DFT results

formula  symmetry  method  m_e* [m_0]
Cs2RbMg2Br7  I4/mmm  r2SCAN+rVV10  0.44
B4C  Cm  DFT (r2SCAN)  0.69